Within PBEsol on r2SCAN geometries, vacancy-assisted chromium migration in cubic ZrC (No. 225) (on Zr's site, paired with a vacancy of Zr) is found to have a Cr magnetic moment at the saddle point of 0.9 Bohr magnetons.

Within RPBE on r2SCAN geometries, a chromium interstitial defect (Cr<sub>i</sub>) in cubic CoSi<sub>2</sub> (No. 225) is found to have a local magnetic moment on Cr of 1.49 Bohr magnetons.